At the DFT-r2SCAN level, YCoSn2 [Immm] shows an unscreened plasma frequency of 2.52 eV, a vF,rms of 3.63 ×10⁵ m/s, an interconnect figure of merit ρλ of 30.0 ×10⁻¹⁶ Ω m², a smallest principal plasma frequency of 1.28 eV, a largest principal value of ωp of 3.87 eV and a figure of merit ρλ along the optimal transport axis of 13.3 ×10⁻¹⁶ Ω m².

According to r2SCAN+rVV10, Sc5MgSb6 [C2/m] has an unscreened plasma frequency of 2.78 eV, a vF,rms of 6.03 ×10⁵ m/s, an interconnect figure of merit ρλ of 40.3 ×10⁻¹⁶ Ω m², a smallest principal plasma frequency of 2.74 eV, a largest principal value of ωp of 2.82 eV and a figure of merit ρλ along the optimal transport axis of 39.8 ×10⁻¹⁶ Ω m².

At the DFT-r2SCAN level, Y2ScCBi [P4/mmm] shows an unscreened plasma frequency of 3.45 eV, a vF,rms of 3.95 ×10⁵ m/s, an interconnect figure of merit ρλ of 19.2 ×10⁻¹⁶ Ω m², a smallest principal plasma frequency of 3.41 eV, a largest principal value of ωp of 3.47 eV and a figure of merit ρλ along the optimal transport axis of 18.4 ×10⁻¹⁶ Ω m².

At the DFT-r2SCAN level, Ba8RhPdAu2 [P2/m] shows an unscreened plasma frequency of 1.79 eV, a vF,rms of 3.52 ×10⁵ m/s, an interconnect figure of merit ρλ of 56.5 ×10⁻¹⁶ Ω m², a smallest principal plasma frequency of 1.70 eV, a largest principal value of ωp of 1.89 eV and a figure of merit ρλ along the optimal transport axis of 53.0 ×10⁻¹⁶ Ω m².